| compound | symmetry | system | method | remark | result |
|---|---|---|---|---|---|
| In6AlAs6Sb | R3m | - | PBEsol0 | - | theoretical band gap 0.62 eV |
| CeZrPd2Sb2 | C2/m | +3% uniaxial strain along [11-20] | PBEsol+SOC | - | magnetization M 0.00 μB/atom |
| ordered SnS0.5Te0.5 | R-3m | - | r2SCAN+rVV10 | - | theoretical band gap 0.00 eV |
| Hf3NbCN2 | I4mm | - | GGA-PBEsol | - | lowest optical phonon frequency at Γ (imaginary shown as negative) 132.2 1/cm; ρ_ab (phonon-limited, 300 K) 32.10 μΩ·cm; ρ_ph(300 K) along c 34.28 μΩ·cm; λ_ep 0.415; electronic mean free path at T = 300 K 5.285 nm |
| Cd2SnSiAs4 | I-42m | +3.6% uniaxial strain along [100] | GGA-PBEsol | - | atomic volume 26.0 A^3/atom |
| ZrPt2Ni | P4/mmm | - | optPBE-vdW | - | lowest optical phonon frequency at Γ (imaginary shown as negative) 92.54 1/cm |
| MgLaNi2P2 | P-3m1 | -1.5% biaxial strain in the (11-20) plane | GGA-PBEsol | - | lowest optical phonon frequency at Γ (imaginary shown as negative) 123.8 1/cm |
| GeSbSe3 | R-3 | on the lattice of SiSbSe3 | HSE06+D3(BJ) | - | theoretical E_g^dir 0.433 eV |
| Hg3ZnS2Te2 | Pmm2 | - | Stillinger-Weber (force field) | - | lowest optical phonon frequency at Γ (imaginary shown as negative) 40.58 1/cm |
| Sr2ZrTiO6 | C2/m | +1.6% biaxial strain in the (001) plane, other dimensions held | GGA-PBEsol | - | E_strain 7.577 meV/atom; mean in-plane normal stress in the tension-positive convention 5.771 GPa |
| Ca2AlTaO6 | Fm-3m | - | mTASK | doubtful | direction-averaged hole mass m_h (harmonic mean) 1.144 m₀ |
| Cd3Hg2Se5 | R3m | +1% biaxial strain in the (10-10) plane | HSE | - | theoretical E_g^dir 0.609 eV |
| ordered Ta0.2Nb0.8 | R-3m | - | GGA-PBEsol | - | N(E) within ~0.2 eV of E_F 1.416 states/eV per atom; polycrystalline shear modulus in the Voigt-Reuss-Hill approximation 42.01 GPa; Young's modulus E in the Hill approximation 117.3 GPa; C11 238.8 GPa; C12 155.2 GPa; C13 165.6 GPa |
| MgPb2SSe2 | Cmc2_1 | - | DD-r2SCANH | - | theoretical band gap 1.99 eV |
| NaZnAsO4 | I-4 | +2% uniaxial strain along [100] | HSEsol | - | theoretical band gap 4.86 eV |
| LiICl2 | R-3m | - | rMS-RPBEl | doubtful: it relaxed to a cell whose proportions differ from the given one's by over 8% | formation energy -0.78 eV atom⁻¹ |